Computed values

1. F₆Ge₂Mn [C2/c]: r2SCAN+U+rVV10 me* 1.20 m_e
2. BaSnF6 [Cmme]: r2SCAN meta-GGA effective hole mass parallel to b 6.0 m_e, c-axis hole effective mass 8.9 m_e, a-axis hole mass mh,a 36 m_e
3. MnFeAs4 [P2/m]: r2SCAN meta-GGA shear modulus μ 79.7 GPa, Young modulus 189 GPa, Poisson coefficient 0.19, ρ_calc 6.84 g/cc, bulk modulus of elasticity 96.1 GPa, universal elastic anisotropy (AU) 0.90
4. Cu₂GeTe₃ [Cc]: r2SCAN+rVV10 Vzz(Ge) -4.93 ×10²¹ V/m², (Vxx − Vyy)/Vzz at the Ge site 0.86, magnitude of e²qQ/h at the Ge site 23.4 MHz, highest Ge NQR frequency 3.65 MHz
5. Bi₂Cl₉KRb₂ [P321]: HSE06 hybrid DFT calculated min. direct gap 4.11 eV, calculated SOC-corrected band gap 2.90 eV, calculated smallest direct gap including spin–orbit coupling (SOC) 3.10 eV
6. LaAgMo2O8 [P-3m1]: HSE06 hybrid DFT calculated min. direct gap 4.75 eV, calculated SOC-corrected band gap 4.68 eV
7. AlPd₂SnSr [P4/nmm]: r2SCAN meta-GGA DOS at the Fermi level 0.57 per eV per atom
8. BiSbOS2 [P4/nmm]: r2SCAN+rVV10 electron density-of-states effective mass 1.3 m_e, NC (300 K) 3.8e+19 cm⁻³, energy separation to the next conduction band 0.00 eV, effective mass (holes) 0.065 m_e, effective hole mass for density of states calculations 0.53 m_e, NV (300 K) 9.7e+18 cm⁻³
9. Pb₃S₁₂Sn₃Y₂ [Pmc2₁]: r2SCAN meta-GGA c-axis hole effective mass 0.77 m_e, a-axis hole mass mh,a 1.0 m_e, effective hole mass parallel to b 18 m_e
10. Y6Ir2Ga [Immm]: r2SCAN meta-GGA imaginary dielectric function ε2 (interband only) at 0.5 eV 56, imaginary dielectric function ε2 (interband only) at 0.75 eV 41, imaginary dielectric function ε2 (interband only) at 1 eV 35, imaginary dielectric function ε2 (interband only) at 1.25 eV 31, imaginary dielectric function ε2 (interband only) at 1.5 eV 25, imaginary dielectric function ε2 (interband only) at 2 eV 19
11. ZnMnTe2 [R3m]: r2SCAN+rVV10 Vzz(Zn) 0.21 ×10²¹ V/m², (Vxx − Vyy)/Vzz at the Zn site 0.05, magnitude of e²qQ/h at the Zn site 0.605 MHz, highest Zn NQR frequency 0.181 MHz, Vzz(Mn) -0.33 ×10²¹ V/m², (Vxx − Vyy)/Vzz at the Mn site 0.09
12. CrFeRb₂Se₄ [Fddd]: HSE06 hybrid DFT calculated energy band gap 1.61 eV